Calculated properties

formula; space group; system; functional; result
CSi₃; P6̄m2, hexagonal; +2.25% (0001) biaxial strain; SCAN+rVV10; "mean density of states in a window of roughly ±0.2 eV centred on E_F 0.110 states/eV per atom; strain-induced change in total energy 12.42 meV per atom; average in-plane stress (σ_xx + σ_yy)/2 (tensile > 0) 5.961 GPa"
LaPdCuZn; R3m, rhombohedral; -3.6% equibiaxial strain in (112̄0), other strain components zero; r2SCAN; "mean density of states in a window of roughly ±0.2 eV centred on E_F 0.530 states/eV per atom; avg. Fermi velocity v_F 5.271 10⁵ m/s; average in-plane stress (σ_xx + σ_yy)/2 (tensile > 0) -7.571 GPa"